{"formula": "adsorbed NC(O)O on Cu(111)", "xc": "rev-vdW-DF2", "adsorbate net charge from Bader charge analysis [e]": -1.27, "adsorption-induced work function shift Δφ for a surface area of 0.9 nm² per adsorbate [eV]": 1.30, "highest harmonic vibrational frequency of the adsorbate [1/cm]": 1603}
{"formula": "CNC(CH3)NC adsorbed on Ru(10-15)", "xc": "rev-vdW-DF2", "adsorbate net charge from Bader charge analysis [e]": -1.34, "adsorption-induced work function shift Δφ for a surface area of 1.35 nm² per adsorbate [eV]": -0.23, "highest harmonic vibrational frequency of the adsorbate [1/cm]": 3053}
{"formula": "MoO2Br2 adsorbed on Br-precovered Mo(110) with 5.3 Br atoms per nm²", "case": "in-plane cell area 1.12 nm²", "xc": "rev-vdW-DF2", "remark": "the layer rearranges into a higher form than its reference, and a lower one may exist", "adsorbate net charge from Bader charge analysis [e]": -2.24, "adsorption-induced work function change [eV]": 0.19, "highest harmonic vibrational frequency of the adsorbate [1/cm]": 536}
{"formula": "adsorbed CHCHCH on Ni(111)", "xc": "rev-vdW-DF2", "adsorbate net charge from Bader charge analysis [e]": -0.66, "adsorption-induced work function shift Δφ for a surface area of 0.85 nm² per adsorbate [eV]": -0.60, "highest harmonic vibrational frequency of the adsorbate [1/cm]": 2982}
{"formula": "Ti(NH3)CpCl3 adsorbed on N/Ti-terminated TiN(100)", "xc": "rev-vdW-DF2", "adsorbate net charge from Bader charge analysis [e]": -0.76, "adsorption-induced work function shift Δφ for a surface area of 1.34 nm² per adsorbate [eV]": 0.10, "highest harmonic vibrational frequency of the adsorbate [1/cm]": 3431}
{"formula": "Cr(CO)6 on partially silylated alpha-cristobalite SiO2(101) with 2.4 OSiMe3 and 2.4 OH per nm²", "case": "adsorbed without dissociation, 0.61/nm²", "xc": "r²SCAN+rVV10", "remark": "one of several forms of this termination", "Q_Bader(adsorbate), net [e]": -0.03, "VL shift upon adsorption [eV]": 0.07}
{"formula": "CHC adsorbed on I-precovered Rh(111) with 4.0 I atoms per nm²", "case": "in-plane cell area 1.01 nm²", "xc": "rev-vdW-DF2", "adsorbate net charge from Bader charge analysis [e]": -0.46, "adsorption-induced work function change [eV]": -0.04, "highest harmonic vibrational frequency of the adsorbate [1/cm]": 3051}
{"formula": "(2,4-dimethylpentadienyl)(ethylcyclopentadienyl)ruthenium adsorbed on Si(100)-(2×1), with one OH and one H on each dimer, and every OH on the same side of the row", "case": "adsorbed without dissociation, 0.85/nm²", "xc": "r²SCAN+rVV10", "Q_Bader(adsorbate), net [e]": 0.06, "VL shift upon adsorption [eV]": -0.46}
{"formula": "cyclo[CH2CH2CHCHCH] adsorbed on Ni/Si-terminated NiSi(010) (axes b < a < c)", "xc": "rev-vdW-DF2", "adsorbate net charge from Bader charge analysis [e]": -1.70, "adsorption-induced work function shift Δφ for a surface area of 1.16 nm² per adsorbate [eV]": -0.62, "highest harmonic vibrational frequency of the adsorbate [1/cm]": 2975}
{"formula": "BCl3 on the (0001) face of β-Si3N4 with surface densities of 6.0 nm⁻² F and 6.0 nm⁻² NH", "case": "adsorbed without dissociation, 0.67/nm²", "xc": "r²SCAN+rVV10", "Q_Bader(adsorbate), net [e]": 0.03, "VL shift upon adsorption [eV]": -0.05}
{"formula": "SiBr4/fluorinated m-HfO2(-111) (18.3 F nm⁻²)", "case": "adsorbed without dissociation, 0.76/nm²", "xc": "r²SCAN+rVV10", "remark": "the surface is metastable, as it has a lower form", "Q_Bader(adsorbate), net [e]": 0.06, "VL shift upon adsorption [eV]": -0.18}
{"formula": "CH3N(CH2)CHCN(CH2)CH3 adsorbed on Ni-terminated δ-Ni2Si(100) (axes b < a < c)", "xc": "rev-vdW-DF2", "adsorbate net charge from Bader charge analysis [e]": -0.26, "adsorption-induced work function shift Δφ for a surface area of 1.05 nm² per adsorbate [eV]": -1.20, "highest harmonic vibrational frequency of the adsorbate [1/cm]": 3055}
{"formula": "NHNH adsorbed on F-precovered Ir(111) with 13.6 F atoms per nm²", "case": "in-plane cell area 1.03 nm²", "xc": "rev-vdW-DF2", "adsorbate net charge from Bader charge analysis [e]": 0.20, "adsorption-induced work function change [eV]": -1.11, "highest harmonic vibrational frequency of the adsorbate [1/cm]": 3291}
{"formula": "CO adsorbed on Si0.5Ge0.5(100), with OH on each dimer's Si and H on its Ge, on alternate sides of the row", "case": "coverage 0.82 per nm², intact", "xc": "r²SCAN+rVV10", "remark": "one random arrangement of the alloy; at best metastable, as a reacted form is lower in r2SCAN+rVV10", "Q_Bader(adsorbate), net [e]": 0.01, "VL shift upon adsorption [eV]": 0.01}
{"formula": "CH2 adsorbed on bare α-Al2O3(0001)", "case": "coverage 0.73 per nm², intact", "xc": "r²SCAN+rVV10", "Q_Bader(adsorbate), net [e]": -0.24, "VL shift upon adsorption [eV]": 0.03, "unsigned net spin moment of the adsorbate by Hirshfeld population analysis [μ_B]": 0.00}
{"formula": "CH3CC adsorbate on an ε-TaN(10-11) slab with N termination", "xc": "rev-vdW-DF2", "adsorbate net charge from Bader charge analysis [e]": -1.42, "adsorption-induced work function shift Δφ for a surface area of 1.12 nm² per adsorbate [eV]": -0.18, "highest harmonic vibrational frequency of the adsorbate [1/cm]": 3009}
{"formula": "CH3O/C54-TiSi2(131) (Si/Ti-terminated, axis convention a < b < c)", "xc": "rev-vdW-DF2", "adsorbate net charge from Bader charge analysis [e]": -0.51, "adsorption-induced work function shift Δφ for a surface area of 1.11 nm² per adsorbate [eV]": -0.17, "highest harmonic vibrational frequency of the adsorbate [1/cm]": 2969}
{"formula": "CHNCHC on Co/Si-terminated CoSi(100)", "xc": "rev-vdW-DF2", "adsorbate net charge from Bader charge analysis [e]": -2.38, "adsorption-induced work function shift Δφ for a surface area of 1.17 nm² per adsorbate [eV]": -0.15, "highest harmonic vibrational frequency of the adsorbate [1/cm]": 3031}